| Compound | Method | Interface energy E_int [J m⁻²] |
|---|---|---|
| AlAs(001) covered by Sb | DFT (r2SCAN) | 0.74 |
| Si(100) covered by Ni3Al | DFT (r2SCAN) | 0.30 |